Computed values

## AlGa2As3 (No. 9), neutral As vacancy (site 2 of 3), 48-atom cell
r2SCAN results
average outward displacement of the defect's nearest neighbors: -0.190 Å
maximum host-atom displacement Δr_max: 0.562 Å

## AsSeCl (No. 156)
HSE06+D3(BJ) results
elastic constant C33: 39.75 GPa
elastic constant C44: 13.64 GPa
Poisson's ratio (Voigt–Reuss–Hill average): 0.244

## PbCO3 (No. 155)
HSE06 results
calculated bandgap energy: 4.49 eV
experiment: PbCO3 (Pnma): band gap 4.4 eV

## Cd5ZnS3Se3 (R3), neutral Cd vacancy (site 1 of 3), 24-atom cell, from the pure elements
vdW-DF-cx results
remark: doubtful
formation enthalpy: 3.04 eV